DFT results

Q: What does r²SCAN give for Al diffusion along the Σ17 (530)[001] symmetric tilt grain boundary in bcc Mo (remark: this method missed its lab check)?
A: The segregation energy from the energetically most favorable site in bulk molybdenum (negative if exothermic) is -0.15 eV.